Simulation summary

| Compound | Case | Theory | Remark | Enthalpy at 298 K with respect to the infinitely separated reactants [kJ/mol] |
|---|---|---|---|---|
| intermediate of the gas-phase ligand exchange Sc(N(CH3)2)3 + Al(CH3)3 → Sc(N(CH3)2)2(CH3) + Al(N(CH3)2)(CH3)2 | singlet spin state, old bonds retained alongside the new | PW6B95-D3(BJ)//ωB97X-D3(BJ) | not checked against measurements | -195.3 |